Computed values

Crystal	Space group	Case	Method	Remark	Result
bare Si(100), with buckled dimers (p(2×2))	-	one impact of a neutral 12 eV He atom, incident along the normal, aimed at a point 0.1 Å from the middle of the widest gap between the top atoms, on a line that passes 2.00 Å from Si 1.4 Å below the top and 0.10 Å from Si 2.7 Å below the top, slab at 0 K, depths below the host's highest atom, negative above it	r2SCAN molecular dynamics	one trajectory, not a mean	projectile depth after 19.4 fs 1.15 angstrom; projectile depth after 23 fs 0.57 angstrom; projectile depth after 26.4 fs 0.00 angstrom; projectile depth after 29.8 fs -0.58 angstrom; projectile depth after 33.2 fs -1.15 angstrom; projectile depth after 36.5 fs -1.73 angstrom
single gas-phase pair of neutral Al and S atoms	-	ΔE = E_pair − ΣE_atom, lowest electronic state identified	scalar-relativistic MP2	not checked against measurements	interaction energy at a separation of 1.5 Å 2.710 eV; interaction energy at a separation of 1.6 Å -0.438 eV; interaction energy at a separation of 1.8 Å -3.529 eV
amorphous In-Ga mixed oxide with a molar In-to-Ga ratio of 3:1	-	O atom (bonded to 3 In and 1 Ga at 1.91 to 2.29 Å), melt-quench model no. 4, without defects	r2SCAN	such values missed their lab check; a learned potential made the glass; the sign means little, as η is near 1	C_Q(¹⁷O) -1.87 MHz; quadrupole asymmetry parameter η 0.98
substrate-free Hf0.5Zr0.5O2 film with a thickness of 2 cation layers, cut parallel to the (010) plane of the polar Pca21 crystal	-	polar axis c, Hf and Zr in alternate planes, in-plane lattice relaxed, with areas as cut, bare	r2SCAN+rVV10	not checked against measurements; the film left that phase as it relaxed, and what it became depends on the search; the k-mesh can miss a band edge	two-surface average ionization energy (IE) 7.67 eV; electron affinity χ (two-surface average) 3.75 eV; computed band-gap energy (counting any surface states) 3.9 eV
RuCp2 adsorbed on fluorinated rutile SnO2(110), with 4.7 terminal F and 4.7 bridging F per nm²	-	not dissociated, surface concentration 0.78E14 cm-2	r2SCAN+rVV10	the gap nearly closes, so it's sensitive to the cell and method	net Bader charge of the adsorbate 0.83 e; ΔE_vac on adsorption -3.32 eV; absolute Hirshfeld spin moment of the adsorbate 0.85 Bohr magnetons
Hf0.5Zr0.5O2:Pb (Pca2₁, 3.12% cation-site substitution, 1.56% of O sites vacant for charge balance)	-	zero stress, single Zr16Hf15PbO63 SQS, homogeneous polarization switching via the tetragonal phase	r2SCAN+rVV10	this method missed its lab check; real films switch at far lower fields	forward intrinsic coercive field (maximum-slope estimate from the switching path) 12.4 MV/cm; intrinsic Ec from the steepest slope of the path (backward) 6.7 MV/cm
amorphous oxide with a metal composition of In:Ga:Zn = 3:1:2	-	Zn atom (bonded to 3 O; to 4 O without the defect; 1.83 Å from the defect) at an O vacancy (charge 0; the missing O was bonded to 1 In, 1 Ga and 2 Zn; nearest metals Ga at 1.7 Å, Zn at 1.8 Å, Zn at 1.9 Å, In at 2.6 Å and Ga at 3.3 Å)	HSE06 on r2SCAN geometries	such values missed their lab check; a learned potential made the glass	⁶⁷Zn quadrupole coupling constant (C_Q) -18.8 MHz
zinc-blende SiGe	-	complex formed by substitutional boron on the germanium site and interstitial hydrogen (B_{Ge}–H_{i}), ordered alloy, spin-1/2 defect with charge -1, symmetry close to C_3v	HSE06	this charge is never the stable one; probably depends on the cell's size	total spin-up minus spin-down population of the B atoms 0.11 electrons; total spin-up minus spin-down population of the Ge atoms 0.22 electrons; total spin-up minus spin-down population of the H atoms 0.07 electrons; total spin-up minus spin-down population of the Si atoms 0.60 electrons
P2 adsorbed on RhAl(110) exposing both Al and Rh atoms	-	-	rev-vdW-DF2	an adsorbate's atoms are at most weakly bonded to each other	closest P(ads)–Al(surf) contact 2.38 angstrom; closest P(ads)–Rh(surf) contact 2.44 angstrom; P-P bond length of the adsorbed species 2.50 angstrom
reaction Al(N(CH3)2)(dmap)* → Al(N(CH3)2)* + dmap* on Al/Ni-terminated NiAl(110)	-	dmap: 1-dimethylamino-2-propoxide	r2SCAN+rVV10//rev-vdW-DF2	this method puts whole depositions too far uphill	surface reaction energy ΔE, each adsorbate in its own cell 1.16 eV
AlAs	F-43m	90° Shockley partial, Burgers vector 1/6⟨112⟩, line along ⟨110⟩, glide plane (111), core structure: glide set, with the single-period reconstruction, dipole array with cores 20 Å apart	dielectric-dependent r2SCAN hybrid on r2SCAN geometries	the same calculation in HSE06 missed its lab check; the cell has little or no gap, so it may not be converged; an electronic state is unsure; bands overlap or are partly filled	highest occupied level relative to the bulk VBM, over both cores (bulk band gap 2.35 eV) 1.04 eV; energy of the lowest empty state with respect to the top of the bulk valence band, taken over both cores, at a bulk energy gap of 2.35 eV 1.15 eV
amorphous InGaZnO4 of low density (4.75 g/cm³)	-	O atom (bonded to 2 In and 2 Zn; 2.64 Å from the defect) at an O vacancy holding one H (charge +1; as H on metal; the missing O was bonded to 3 In; nearest metals In at 1.9 Å, In at 2.1 Å, In at 2.1 Å, Zn at 3.2 Å and Zn at 3.4 Å)	LAK on r2SCAN geometries	such values missed their lab check; a learned potential made the glass	C_Q(¹⁷O) -1.09 MHz
surface reaction Al(C2H5)Br2* → Al(C2H5)Br* + Br* on the Al-terminated γ-TiAl(110) surface	-	-	r2SCAN+rVV10//rev-vdW-DF2	the same calculation in rev-vdW-DF2 missed its lab check; the slab's lower magnetic state isn't used	energy barrier for the surface reaction from the adsorbed initial state 0.12 eV; transition-state energy relative to the gas-phase reactant -1.88 eV
gas-phase reaction HfF4(NHMe2) → HfF4 + HNMe2	-	-	ωB97M(2)//PBE0-D3(BJ)	not checked against measurements	bond dissociation enthalpy at 298 K 119.9 kJ/mol
dissociative electron capture by gaseous CF2ClBr to give CF2Br + Cl⁻	-	-	B2GP-PLYP-D3(BJ)//ωB97X-D3(BJ)	not checked against measurements	reaction threshold energy from thermochemistry at 0 K -0.20 eV
native oxide of tungsten, modeled as amorphous WO3 with 4.1 OH per nm²	-	reaction O-H* + MoOF4 → O-MoOF3* + HF, 1.46 nm² periodic slab, gas held at 10 Pa	transition-state theory on rev-vdW-DF2//r2SCAN+rVV10	this method missed its lab check on sticking probabilities; an unconfirmed saddle; one patch of a glass that a learned potential made; with estimated vibrations	activation energy of the reaction from the adsorbed state, from the local Arrhenius slope at 250 °C 0.32 eV; log k (base 10, k in s⁻¹) for the surface reaction from the adsorbed state at 250 °C 10.1; decadic logarithm of the reaction probability per incident molecule at 250 °C -1.3
cyclo-CH2CH2CH2CHCH adsorbed on the Al/Ir-terminated IrAl(110) surface	-	-	optB88-vdW//rev-vdW-DF2	the same calculation in rev-vdW-DF2 missed its lab check	adsorbate binding energy (negative = attractive) -1.32 eV; formation energy ΔEf with respect to gaseous CH4 and H2 3.48 eV
α-cristobalite SiO2(101) with 4.9 single silanols per nm²	-	band of the Si-O stretch of OH bonded to Si (mixed with the motion of the slab's own bonds; one mode per cell) at the reacting site after the step O-H* + Hf(OMe)4 → O-Hf(OMe)3* + MeOH, 1.6 nm² cell	rev-vdW-DF2	the product may have lower forms	mean bond length ⟨r⟩ of the stretching bonds 1.629 angstrom
reaction WCl2Br2(g) + e⁻ → WCl2Br⁺(g) + Br(g) + 2e⁻	-	-	CCSD(T)//ωB97X-D3(BJ)	not checked against measurements; a ground state's spin is unsure	reaction threshold energy from thermochemistry at 0 K 11.30 eV
CoSi2	Fm-3m	Ti migration by the vacancy mechanism, on Co's site, paired with a vacancy of Co	RPBE on r2SCAN geometries	not checked against measurements; an upper bound; activation energies built on it missed their lab check	Em (3D) 2.33 eV; highest saddle-point energy for solute jumps, relative to the most stable solute–vacancy pair 1.63 eV
gas-phase dissociation SiH3(SiMe3) → SiH3 + SiMe3	-	-	PBE0-D3(BJ)//ωB97X-D3(BJ)	not checked against measurements	bond dissociation energy at 0 K 3.25 eV
amorphous oxide with a metal composition of In:Ga:Zn = 2:1:1	-	O atom (bonded to 2 In and 1 Ga; 2.46 Å from the defect) at interstitial H (charge -1; as a hydroxyl; nearest metals Zn at 2.4 Å, Zn at 2.5 Å, In at 2.6 Å, In at 2.8 Å and In at 3.0 Å)	HSE06 on r2SCAN geometries	such values missed their lab check; a learned potential made the glass; metals trap two of the electrons, and in HSE06 such forms are almost never as stable as charge +1	C_Q(¹⁷O) 4.68 MHz
Ti2Ni2In	P42/mnm	r2SCAN structure	LAK	-	a-axis ρ₀λ figure of merit in the constant-mean-free-path approximation 28.2 ×10⁻¹⁶ Ω m²; ρ₀λ product along c (constant mean free path approximation) 8.66 ×10⁻¹⁶ Ω m²; ρ×λ figure of merit (constant mean free path, from the isotropic average of the conductivity tensor) 16.1 ×10⁻¹⁶ Ω m²
an extra Cu atom in amorphous Sc2O3	-	charge 0, mean over cells' lowest sites	r2SCAN	not checked against measurements; a learned potential made the glass; charge or spin leaves the guest in some cells	insertion energy relative to bulk Cu 2.47 eV; formation energy with μ_Cu set to the energy of an isolated Cu atom -1.42 eV